Computed values

[r2SCAN+rVV10] Ta2PtSe4S2 [C2/m]: colour parameter L* = 65, CIELAB a* = 0.00, b* = -1, chroma C* = 1
[r²SCAN] NpGa3 [Pm-3m]: colour parameter L* = 85, CIELAB a* = -2, b* = 3, chroma C* = 4
[r²SCAN] Ca2Al3Ge [R-3m]: colour parameter L* = 81, CIELAB a* = 1, b* = 4, chroma C* = 4
[r²SCAN] tetragonal HgPd₆Th [P4/mmm]: colour parameter L* = 76, CIELAB a* = -2, b* = -5, chroma C* = 6
[r²SCAN] tetragonal Sn₂Ir₂Ba [P4/nmm]: colour parameter L* = 77, CIELAB a* = -4, b* = 4, chroma C* = 6
[r²SCAN] orthorhombic AlMgB₄ [Pbam]: colour parameter L* = 78, CIELAB a* = 0.00, b* = 30, chroma C* = 30
[r²SCAN] La3Zn2Al9 [Immm]: colour parameter L* = 83, CIELAB a* = 1, b* = -1, chroma C* = 1
[r²SCAN] hexagonal AlCo₃Zr₂ [P6₃/mmc]: colour parameter L* = 82, CIELAB a* = -1, b* = 1, chroma C* = 1
[r²SCAN] LaPdIn4 [Cmcm]: colour parameter L* = 83, CIELAB a* = 1, b* = 4, chroma C* = 4
[r²SCAN] Rh4Sb [I4/m]: colour parameter L* = 87, CIELAB a* = 2, b* = 6, chroma C* = 6
[r²SCAN] monoclinic Zn₂Au₈Cu [C2/m]: colour parameter L* = 87, CIELAB a* = 6, b* = 18, chroma C* = 19
[r²SCAN] tetragonal Cu₄SrSbP₂ [P4/mmm]: colour parameter L* = 66, CIELAB a* = 7, b* = 2, chroma C* = 7
[r²SCAN] tetragonal IrCa₂Si₂ [P4/mbm]: colour parameter L* = 70, CIELAB a* = -5, b* = 1, chroma C* = 5
[r²SCAN] Mg3Ag2Zn [P4/mmm]: colour parameter L* = 94, CIELAB a* = 0.00, b* = 0.00, chroma C* = 1
[r²SCAN] tetragonal CuIrTi₆ [I4/mmm]: colour parameter L* = 79, CIELAB a* = 2, b* = 4, chroma C* = 4
[r²SCAN] orthorhombic Sn₂InCuBa [Imm2]: colour parameter L* = 81, CIELAB a* = 0.00, b* = -2, chroma C* = 2